Simulation summary

Compound, Space group, Case, experimental value, Functional, Remark, Result
Y2Ti2GeSi, P4mm, -, -, PET-OMat-S (machine-learned potential), -, formation energy per atom -0.70 eV atom⁻¹
tetragonal Ag3TiAl4, P4/mmm, -, -, r²SCAN, without LO-TO splitting, top zone-centre optical mode 302 cm⁻¹
orthorhombic In5Sb3S3, Pmm2, with the lattice vectors of In5Sb3Se3, -, CAM-B3LYP, -, calculated VBM–CBM gap 2.79 eV
Cd6SeTe5, P3m1, -, -, PET-OMat-S (machine-learned potential), -, "orientation-averaged phonon thermal conductivity at 300 K 3.214 W/m-K; lattice thermal conductivity perpendicular to the c axis at 300 K 3.204 W/m-K; κ_L,c(300 K) 3.235 W/m-K; average lattice thermal conductivity of the isotopically pure crystal at 300 K 3.252 W/m-K"
rhombohedral KNa2Au3SbP, R3m, -, -, r²SCAN, -, formation energy per atom -0.50 eV atom⁻¹
rhombohedral SrYAl3Ga, R3m, -, -, LDA, -, formation energy per atom -0.44 eV atom⁻¹
PdF2-type MgF2, -, at 4 GPa, "MgF2 (P42/mnm) at ambient pressure: thermal conductivity 14.7 W/(m K) (ceramic, 300 K, hot pressed)", PET-OMat-S (machine-learned potential), -, orientation-averaged phonon thermal conductivity at 300 K 10.01 W/m-K; average lattice thermal conductivity of the isotopically pure crystal at 300 K 10.11 W/m-K
tetragonal Ca2In, I4/mmm, -, -, PET-MAD-S 1.6 (machine-learned potential), -, formation energy per atom -0.39 eV atom⁻¹